Calculated properties

Crystal	Case	Theory	Remark	Result
Y2Si2O7 in non-crystalline form	reaction Si-O + H2O → Si-OH + H-O of one molecule with one Si-O bond, at one 1.66 Å bond picked as typical, with the attacked Si bonded to 4 O, and the leaving O to 1 Si and 2 Y at angles of 99° and 126° to the bond, at the transition state	r2SCAN+rVV10	a learned potential made the glass; other bonds change too; a higher saddle may lie on the way	Bader charge on the attacked Si atom 3.19 e; Bader charge on the leaving O atom -1.36 e; AIM charge on the oxygen atom from the reactant molecule -1.47 e; partial charge (Bader) on the transferred H 0.60 e
single F-for-Ta substitution 3.3 Å under the terminating Si plane of TaSi2(10-12)	F displaced from the lattice site after relaxation	BEEF-vdW on rescaled rev-vdW-DF2 geometries	the same calculation in rev-vdW-DF2 missed its lab check on pure metals; a host atom moved far off its site; metastable, as the impurity lies lower away from the site	incorporation energy of F in place of Ta (F supplied by gaseous HF minus ½ H2, displaced atom going to crystalline Ta) 4.29 eV; segregation energy relative to the equivalent site 4.2 Å below the surface (negative if this site is favored) -0.25 eV